amorphous Si₃N₄ with F and NH surface densities of 4.3 and 4.3 nm⁻², respectively, reaction RuCp2 → Ru(C5H5)* + C5H5* (opening one of the surface's Si-N bonds; RuCp2 = bis(cyclopentadienyl)ruthenium), surface cell area 1.16 nm², p = 10 Pa by transition-state theory on ωB97M-V//r2SCAN+rVV10 (remark: r2SCAN+rVV10 missed its lab check on sticking probabilities; a higher saddle may lie on the way; crowded by its periodic images; its edge-sharing tetrahedra may be unusually reactive; one patch of a glass that a learned potential made; the product can fall back, so it assumes a further step that takes 1 s; the saddle covers only part of the step; the slab has a lower form; with estimated vibrations) → log₁₀ of the net reaction rate per surface site (s⁻¹) at 150 °C, side reactions ignored -37.9, log₁₀ of the net reaction rate per surface site (s⁻¹) at 250 °C, side reactions ignored -33.1, log₁₀ of the net reaction rate per surface site (s⁻¹) at 350 °C, side reactions ignored -29.8, log₁₀ of the net reaction rate per surface site (s⁻¹) at 450 °C, side reactions ignored -27.4
amorphous HfO₂ with 6.7×10¹⁴ OH/cm², reaction O-[C5H13O2Si]* + Hf(NEtMe)4 → O-Hf(NEtMe)3* + [C5H13O2Si]NEtMe* (Hf(NEtMe)4 = tetrakis(ethylmethylamido)hafnium) at a full inhibitor layer of trimethoxy(propyl)silane (bound by Si(nPr)(OMe)3 + H* → SiC5H13O2* + CH4O; 2.5 per nm²), less one molecule per cell,, surface cell area 1.19 nm², p = 10 Pa by transition-state theory on rev-vdW-DF2//r2SCAN+rVV10 (remark: not checked against measurements; a by-product's leaving isn't counted; an unconfirmed saddle; crowded by its periodic images; one patch of a glass that a learned potential made; other bonds change too; the product can fall back, so it assumes a further step that takes 1 s; with estimated vibrations) → log₁₀ of the net reaction rate per surface site (s⁻¹) at 150 °C, side reactions ignored -20.3, log₁₀ of the net reaction rate per surface site (s⁻¹) at 250 °C, side reactions ignored -19.8, log₁₀ of the net reaction rate per surface site (s⁻¹) at 350 °C, side reactions ignored -19.5
amorphous Al₂O₃ with 7.2×10¹⁴ OH/cm², reaction O-H* + Ru(EtCp)(dmpd) → O-Ru(dmpd)* + EtCpH (Ru(EtCp)(dmpd) = (2,4-dimethylpentadienyl)(ethylcyclopentadienyl)ruthenium), surface cell area 1.11 nm², p = 10 Pa by transition-state theory on rev-vdW-DF2//r2SCAN+rVV10 (remark: this method missed its lab check on sticking probabilities; crowded by its periodic images; one patch of a glass that a learned potential made; the slab has a lower form) → log₁₀ of the net reaction rate per surface site (s⁻¹) at 150 °C, side reactions ignored -13.1, log₁₀ of the net reaction rate per surface site (s⁻¹) at 250 °C, side reactions ignored -9.8, log₁₀ of the net reaction rate per surface site (s⁻¹) at 350 °C, side reactions ignored -7.6, log₁₀ of the net reaction rate per surface site (s⁻¹) at 450 °C, side reactions ignored -6.2
clean (100) surface of TiN, reaction Ru(tmm)(CO)3 → Ru(tmm)(CO)2* + CO* (Ru(tmm)(CO)3 = tricarbonyl(trimethylenemethane)ruthenium) at a full inhibitor layer of phenol (bound by phenol → C6H5O* + ½ H2; 5.6 per nm²), less one molecule per cell,, surface cell area 1.78 nm², p = 10 Pa by transition-state theory on rev-vdW-DF2//r2SCAN+rVV10 (remark: not checked against measurements; from a constrained structure, not a true saddle; the final products' energy is unknown; with estimated vibrations) → log₁₀ of the net reaction rate per surface site (s⁻¹) at 150 °C, side reactions ignored -50.1, log₁₀ of the net reaction rate per surface site (s⁻¹) at 250 °C, side reactions ignored -41.0, log₁₀ of the net reaction rate per surface site (s⁻¹) at 350 °C, side reactions ignored -34.7
clean tungsten (110) surface, reaction MoOF4 → MoF4* + O* at a full inhibitor layer of aniline (bound by aniline → C6H6N* + ½ H2; 2.7 per nm²), less one molecule per cell,, surface cell area 1.48 nm², p = 10 Pa by transition-state theory on rev-vdW-DF2//r2SCAN+rVV10 (remark: not checked against measurements; from a constrained structure, not a true saddle; the product can fall back, so it assumes a further step that takes 1 s; with estimated vibrations) → log₁₀ of the net reaction rate per surface site (s⁻¹) at 250 °C, side reactions ignored 3.2, log₁₀ of the net reaction rate per surface site (s⁻¹) at 400 °C, side reactions ignored 2.7, log₁₀ of the net reaction rate per surface site (s⁻¹) at 550 °C, side reactions ignored 2.4
uncovered cubic TaN(100) in a distorted form, reaction HfCl4 → HfCl3* + Cl* at a full inhibitor layer of 3-hexyne (bound by hexyne → C6H9* + ½ H2; 3.2 per nm²), surface cell area 1.54 nm², p = 10 Pa by transition-state theory on r2SCAN+rVV10 (remark: not checked against measurements; from a constrained structure, not a true saddle; the ideal slab's distortion is peculiar to this cell; the inhibitors move aside, over an unknown barrier; the product can fall back, so it assumes a further step that takes 1 s; with estimated vibrations) → log₁₀ of the net reaction rate per surface site (s⁻¹) at 150 °C, side reactions ignored -18.7, log₁₀ of the net reaction rate per surface site (s⁻¹) at 250 °C, side reactions ignored -17.9, log₁₀ of the net reaction rate per surface site (s⁻¹) at 350 °C, side reactions ignored -17.3
α-cristobalite SiO₂(101) surface with 4.9 Cl atoms per nm², reaction RuCp2 → Ru(C5H5)* + C5H5* (opening one of the surface's Si-O bonds; RuCp2 = bis(cyclopentadienyl)ruthenium), surface cell area 1.63 nm², p = 10 Pa by transition-state theory on r2SCAN+rVV10 (remark: this method missed its lab check on sticking probabilities; other bonds change too; the product can fall back, so it assumes a further step that takes 1 s; with estimated vibrations) → log₁₀ of the net reaction rate per surface site (s⁻¹) at 150 °C, side reactions ignored -76.4, log₁₀ of the net reaction rate per surface site (s⁻¹) at 250 °C, side reactions ignored -64.2, log₁₀ of the net reaction rate per surface site (s⁻¹) at 350 °C, side reactions ignored -55.8, log₁₀ of the net reaction rate per surface site (s⁻¹) at 450 °C, side reactions ignored -49.8
disordered RuO₂/Ru(0001) with 3.8 OH nm⁻², a stand-in for ruthenium's native oxide, reaction HfCp(OMe)3 → Hf(OMe)3* + C5H5* (HfCp(OMe)3 = (cyclopentadienyl)trimethoxohafnium), surface cell area 1.57 nm², p = 10 Pa by transition-state theory on r2SCAN+rVV10 (remark: this method missed its lab check on sticking probabilities; a lower path may exist; includes a change of the surface's moments; includes a rearrangement of the surface; one patch of a glass that a learned potential made; the product can fall back, so it assumes a further step that takes 1 s; with estimated vibrations) → log₁₀ of the net reaction rate per surface site (s⁻¹) at 150 °C, side reactions ignored -6.3, log₁₀ of the net reaction rate per surface site (s⁻¹) at 250 °C, side reactions ignored -3.1, log₁₀ of the net reaction rate per surface site (s⁻¹) at 350 °C, side reactions ignored -2.6, log₁₀ of the net reaction rate per surface site (s⁻¹) at 450 °C, side reactions ignored -3.7